DFT results

Crystal, Case, Method, Remark, Quadrupole coupling C_Q of ⁷¹Ga [MHz]
non-crystalline In–Ga–Zn oxide with [In]:[Ga]:[Zn] = 2:2:1, "Ga atom (bonded to 4 O at 1.83 to 1.87 Å), defect-free quenched configuration #7", LAK on r2SCAN geometries, such values missed their lab check; a learned potential made the glass, -7.8